Calculated properties

crystal & system & theory & remark & result \\
\hline
reaction Mo(acac)3* + H* → Mo(acac)2* + Hacac* on Mo(110) & Hacac: acetylacetone (enol), acac: acetylacetonate & RPBE//rev-vdW-DF2 & this method puts whole depositions too far uphill & reaction energy with each species adsorbed separately 0.76 eV \\
conversion of CH* + O* to OH* + C* on the Ru(0001) slab & - & optB88-vdW//rev-vdW-DF2 & not checked against measurements & reaction energy with each species adsorbed separately 0.81 eV \\
amorphous SiO$_{2}$ surface bearing 4.1 OH groups per nm² & reaction WF6 → WF5* + F* (opening one of the surface's Si-O bonds), 1.45 nm² supercell & r2SCAN+rVV10 & not checked against measurements; one patch of a glass that a learned potential made; the slab has a lower form & adsorbed-product state energy with respect to the isolated reactants -1.06 eV \\